DFT results

Formula  Space group  System  Method  Remark  Result
Ge(110) surface with each topmost Ge atom bonded to one H atom  -  etch step (*Ge)(*GeH)Ge(OH)2 + H2O(g) + H2O(g) → (*GeH)Ge(OH)3 + *GeH + H2O(g) (H2O breaking the Ge-Ge back bond, with a second H2O as the proton's relay; once the site has reacted with 1 H2O), 1.36 nm² cell  RPBE//r2SCAN+rVV10  not checked against measurements  total adsorption energy of the two co-adsorbed reactants (negative for exothermic adsorption) -0.42 eV; overall reaction energy (isolated reactants to isolated products) -0.44 eV; energy of the adsorbed products relative to the separated reactants -0.28 eV; desorption energy of the gas-phase product -0.16 eV
a-GaZnO (Ga:Zn = 1:5)  -  Zn atom (bonded to 4 O; 3.47 Å from the defect) at an O vacancy holding one H (charge +1; as H on metal; the missing O was bonded to 1 Ga and 3 Zn; nearest metals Zn at 1.9 Å, Ga at 2.0 Å, Zn at 2.0 Å, Zn at 2.4 Å and Zn at 3.1 Å)  LAK on r2SCAN geometries  such values missed their lab check; a learned potential made the glass; the sign means little, as η is near 1  ⁶⁷Zn quadrupole coupling C_Q (eQV_zz/h) -30.3 MHz
cubic ZnTe  -  tellurium divacancy (Va_Te–Va_Te), in its lowest form at each charge  DFT-HSE06  not checked against measurements  charge-state +2 relaxation volume, Fermi level pinned to the valence band edge 23.3 Å3; defect relaxation volume in charge state +2 at EF = E_CBM 58.3 Å3; min. slope of formation energy vs. (001) biaxial tensile strain across orientational variants of the defect, q = +2, EF = VBM -64 meV/%; biaxial strain coefficient of the defect formation energy ((001) plane, tensile positive), highest value over all orientations, charge state +2, Fermi energy at the valence-band edge -63 meV/%; dE_f/dε for uniaxial stress ∥ [110] (ε > 0 in tension, q = +2, EF = E_VBM, min. over orientations) -52 meV/%; maximum strain derivative of the defect formation energy over orientations, uniaxial tension along [110], charge state +2, Fermi level at the VBM -10 meV/%
a-InGaZnO (In:Ga:Zn = 2:1:2)  -  In atom (bonded to 6 O; 3.75 Å from the defect) at an O vacancy (charge +2; the missing O was bonded to 2 In and 1 Ga; nearest metals Ga at 2.0 Å, In at 2.2 Å, In at 2.5 Å, Ga at 3.3 Å and Zn at 3.6 Å)  LAK on r2SCAN geometries  such values missed their lab check, which had only other elements; a learned potential made the glass; includes a lasting rearrangement of the glass  quadrupole coupling constant C_Q of ¹¹⁵In 90 MHz
O vacancy plus added NH near the interface between amorphous SiO2 and the amorphous InGaZnO4 beneath it  -  1.3 Å into the amorphous InGaZnO4 from interface 1  HISS  one site in one model; a lower structure may be missing; the passivant doesn't stay bonded at the defect; the defect moves or rebonds away from this site; an unsure charge correction; not checked against measurements  binding energy of NH relative to the isolated radical (Fermi energy at the a-InGaZnO4 valence-band maximum, positive if favourable) 9.60 eV; energy gained on binding a free NH radical with the Fermi energy at midgap in amorphous InGaZnO4 2.49 eV
α-quartz SiO2  P3221  As on Si's site next to C on O's site, net spin 1 μB at charge +2 and 0 μB at charge +1  DD-r2SCAN  it has rearranged away from the named sites; the same atoms are lower as another defect; such values missed their lab check  FWHM at 0 K of the luminescence from electron capture by a centre of charge +2 0.70 eV; luminescence band width at 0 K for capture of a hole by the defect with charge +1 0.61 eV
chd adsorbed on Rh(111) precovered with 1.9 acac per nm²  -  1.57 nm² cell, acac: acetylacetonate, chd: 1,3-cyclohexadiene  rev-vdW-DF2  this method missed its lab check on clean surfaces; the clean surface's cell may differ in width  E_ads − E_ads(clean surface), positive if weaker 0.27 eV
an extra Ir atom in amorphous GeO2  -  charge +2, Fermi level at mid-gap, mean over cells' lowest sites  HSE06 on r2SCAN geometries  not checked against measurements; a learned potential made the glass  solution energy relative to a free Ir atom -3.37 eV